DFT results

crystal; system; method; remark; plasma effective mass of holes (undoped host, rigid bands, same carrier density) [m_0]; unscreened plasma frequency ħω_p (rigid-band model of the undoped host, same hole density) [eV]
Si (Fd-3m) with In on 0.463% of the Si sites (2.3×10²⁰ cm⁻³); periodic array of neutral dopants, at the undoped r2SCAN lattice, no spin-orbit coupling; LAK on r2SCAN geometries; the same calculation in HSE06 missed its lab check; 0.349; 0.953